## Cr₂Os (#227)
PET-OMat-S (machine-learned potential) results
longitudinal speed of sound in a polycrystal: 5.785 km/s
transverse speed of sound in a polycrystal: 3.031 km/s
elastic Debye temperature: 436.7 K

## TaZnAl₂ (#123)
DFT-HSE06 results
longitudinal speed of sound in a polycrystal: 5.536 km/s
transverse speed of sound in a polycrystal: 3.225 km/s
elastic Debye temperature: 428.4 K

## K₂ZrTaS₆ (#225)
MACE-MPA-0 (machine-learned potential) results
longitudinal speed of sound in a polycrystal: 4.949 km/s
transverse speed of sound in a polycrystal: 2.568 km/s
elastic Debye temperature: 293.7 K

## GaAlB₂As₄ (#1)
PET-OMat-S (machine-learned potential) results
longitudinal speed of sound in a polycrystal: 5.856 km/s
transverse speed of sound in a polycrystal: 3.437 km/s
elastic Debye temperature: 427.5 K